Simulation summary

formula  case  functional  remark  Mo-O distance in the transition state (breaking bond) [Å]  magnitude of the transition state's imaginary frequency (rigid slab) [cm-1]  net Bader charge on the adsorbate in the transition state [e]  zero-point correction to the forward barrier [eV]
loss of one ligand from Mo(acac)2* to give Mo(acac)* + acac* on Mo(111)  acac: acetylacetonate  rev-vdW-DF2  an earlier saddle may be higher  3.38  22  -2.65  -0.03